{"formula": "Zn2CoGaN", "sg": "P4/mmm", "xc": "PBE", "density of states within about 0.4 eV of the Fermi energy [states/eV per atom]": 0.584, "spin polarization near E_F [%]": -8.74, "largest local magnetic moment (spin contribution) [μB]": 0.478}
{"formula": "NbWS4", "sg": "P-6m2", "case": "Sb substituting for W, 1 in 4", "xc": "GFN1-xTB (tight binding)", "remark": "doubtful: it relaxed to a cell whose proportions differ from the given one's by over 8%", "density of states within about 0.4 eV of the Fermi energy [states/eV per atom]": 0.660}